Simulation summary

Within PBE, cubic STO (uniaxially strained by -2.4% along [110]) is found to have a strain energy per atom of 6.306 meV/atom and an applied uniaxial stress (σ > 0 for tension) of -6.826 GPa.
Within Tersoff (force field), 10H-silicon carbide (P3m1, No. 156) (uniaxially strained by +1% along [1-100]) is found to have a strain energy per atom of 1.413 meV/atom and an applied uniaxial stress (σ > 0 for tension) of 4.611 GPa.
A sheet of TlGaTe2 (-0.75% uniaxial strain in its plane, at right angles to a shortest lattice vector) was studied in PET-OMat-S+D3(BJ) (machine-learned potential), where its strain energy per atom equals 0.273 meV/atom and its σ2D (uniaxial, tensile positive) equals -0.313 N/m.
Within MACE-MPA-0 (machine-learned potential), AlInN2 (P3m1, No. 156) (uniaxially strained by +3% along [0001]) is found to have a strain energy per atom of 8.885 meV/atom and an applied uniaxial stress (σ > 0 for tension) of 7.388 GPa.
A two-dimensional (2D) nanosheet of Mo4Se7S (isotropic in-plane strain of -1%) was studied in CHGNet 0.3.0 (machine-learned potential), where its strain energy per atom equals 3.105 meV/atom and its average in-plane stress (tensile positive) equals -1.530 N/m.
Within PET-OMAD-S (machine-learned potential), SnSiO4 (P21/c, No. 14) (uniaxially strained by -1% along [100]) is found to have a strain energy per atom of 0.753 meV/atom and an applied uniaxial stress (σ > 0 for tension) of -2.463 GPa.
Within PBE, AlGa3InSb5 (Imm2, No. 44) ((001) biaxial strain, ε = +2.4%) (remark: doubtful) is found to have a strain energy per atom of 7.048 meV/atom.
Within rev-vdW-DF2, hexagonal GST-147 (P-3m1, No. 164) ((0001) biaxial strain, ε = -1.2%) is found to have a strain energy per atom of 2.134 meV/atom and a half-trace of the in-plane stress tensor (compression negative) of -0.893 GPa.
TiZrHfN3 (P3m1, No. 156) ((0001) biaxial strain, ε∥ = +1%, ε⊥ = 0) was studied in PET-OMat-S (machine-learned potential), where its strain energy per atom equals 3.789 meV/atom and its half-trace of the in-plane stress tensor (compression negative) equals 5.322 GPa.
3R-copper indium oxide ((0001) biaxial strain, ε∥ = -3%, ε⊥ = 0) was studied in PET-OMat-S (machine-learned potential), where its strain energy per atom equals 19.78 meV/atom and its half-trace of the in-plane stress tensor (compression negative) equals -7.906 GPa.
Within AM05, Mg2BaP2 (P-3m1, No. 164) ((10-10) biaxial strain, ε = +1.2%) is found to have a strain energy per atom of 2.423 meV/atom and a half-trace of the in-plane stress tensor (compression negative) of 1.316 GPa.
Ge2SiC (P3m1, No. 156) ((0001) biaxial strain, ε = +3%) was studied in PBE, where its strain energy per atom equals 17.99 meV/atom and its half-trace of the in-plane stress tensor (compression negative) equals 5.543 GPa.
Mo4STe7 (Cm, No. 8) ((001) biaxial strain, ε = -2%) was studied in rev-vdW-DF2 (remark: doubtful), where its strain energy per atom equals 6.629 meV/atom.
HfZrTi2O8 (C222) (+0.75% biaxial strain in the (001) plane) was studied in PBEsol, where its strain energy per atom equals 0.752 meV/atom and its half-trace of the in-plane stress tensor (compression negative) equals 1.460 GPa.
anatase titanium dioxide (I41/amd, No. 141) ((001) biaxial strain, ε∥ = +3%, ε⊥ = 0) was studied in PET-MAD-S 1.6 (machine-learned potential), where its strain energy per atom equals 27.77 meV/atom and its half-trace of the in-plane stress tensor (compression negative) equals 12.05 GPa.
Within MACE-MPA-0 (machine-learned potential), Ti2PbBaO6 (Pmm2, No. 25) ((100) biaxial strain, ε = +3%) is found to have a strain energy per atom of 7.422 meV/atom and a half-trace of the in-plane stress tensor (compression negative) of 2.622 GPa.
rock-salt ScS (Fm-3m) (+1.5% biaxial strain in the (111) plane) was studied in PET-OMat-S (machine-learned potential), where its strain energy per atom equals 2.549 meV/atom and its half-trace of the in-plane stress tensor (compression negative) equals 1.562 GPa.
Within PET-OMat-S (machine-learned potential), RuFe2Mn3As3 (Amm2, No. 38) (uniaxially strained by -0.8% along [100]) is found to have a strain energy per atom of 0.259 meV/atom and an applied uniaxial stress (σ > 0 for tension) of -0.691 GPa.
KBiZr2O6 (Pmm2) (+1.2% uniaxial strain along [010]) was studied in MACE-MPA-0 (machine-learned potential), where its strain energy per atom equals 1.006 meV/atom and its applied uniaxial stress (σ > 0 for tension) equals 1.761 GPa.
ScGeSe2I (I-4m2, No. 119) ((001) biaxial strain, ε∥ = -2.4%, ε⊥ = 0) was studied in LDA, where its strain energy per atom equals 10.42 meV/atom and its half-trace of the in-plane stress tensor (compression negative) equals -2.547 GPa.
Within PET-OMat-S (machine-learned potential), GeSiO4 (P21, No. 4) (under +1.5% shear between [001] and [010]) is found to have a strain energy per atom of 0.615 meV/atom and a shearing stress (τ) of 0.827 GPa.
AgCuS (P4/nmm) (+2.4% biaxial strain in the (100) plane) was studied in PBEsol, where its strain energy per atom equals 5.950 meV/atom and its half-trace of the in-plane stress tensor (compression negative) equals 2.592 GPa.
ZnSr2N2 (I4/mmm, No. 139) ((001) biaxial strain, ε∥ = +2%, ε⊥ = 0) was studied in PBE, where its strain energy per atom equals 6.933 meV/atom and its half-trace of the in-plane stress tensor (compression negative) equals 2.680 GPa.
NbTaZr2N4 (Pmm2, No. 25) ((001) biaxial strain, ε∥ = +2%, ε⊥ = 0) was studied in PET-MAD-S 1.6 (machine-learned potential), where its strain energy per atom equals 16.53 meV/atom and its half-trace of the in-plane stress tensor (compression negative) equals 11.43 GPa.
Within PET-OMat-S (machine-learned potential), AlTaO4 (Pbcn) (-1% uniaxial strain along [010]) is found to have a strain energy per atom of 1.013 meV/atom and an applied uniaxial stress (σ > 0 for tension) of -3.167 GPa.
Within PBE, Pb2MgTeO6 (Fm-3m, No. 225) ((001) biaxial strain, ε = +0.5%) is found to have a strain energy per atom of 0.332 meV/atom and a half-trace of the in-plane stress tensor (compression negative) of 1.020 GPa.
NbP (I41md) (+1.5% biaxial strain in the (110) plane, other dimensions held) was studied in PBEsol, where its strain energy per atom equals 10.08 meV/atom and its half-trace of the in-plane stress tensor (compression negative) equals 6.978 GPa.
Al4PAs3 (Pmm2) (-1.6% biaxial strain in the (001) plane) was studied in PBEsol+D3(BJ), where its strain energy per atom equals 4.007 meV/atom and its half-trace of the in-plane stress tensor (compression negative) equals -1.883 GPa.
Within PET-OMat-S (machine-learned potential), cubic cesium lead chloride ((111) biaxial strain, ε = +0.8%) is found to have a strain energy per atom of 0.345 meV/atom and a half-trace of the in-plane stress tensor (compression negative) of 0.187 GPa.
Within MACE-MPA-0+D3(BJ) (machine-learned potential), TiSiC2 (P3m1, No. 156) ((0001) biaxial strain, ε∥ = +1.5%, ε⊥ = 0) is found to have a strain energy per atom of 6.831 meV/atom and a half-trace of the in-plane stress tensor (compression negative) of 6.232 GPa.
Within PBEsol, GeSi2O6 (C222, No. 21) ((001) biaxial strain, ε = -1%) is found to have a strain energy per atom of 1.200 meV/atom and a half-trace of the in-plane stress tensor (compression negative) of -1.147 GPa.
scandium aluminate (R3c, No. 161) ((0001) biaxial strain, ε = +1.5%) was studied in rigid-ion Morse (force field), where its strain energy per atom equals 6.612 meV/atom and its half-trace of the in-plane stress tensor (compression negative) equals 6.918 GPa.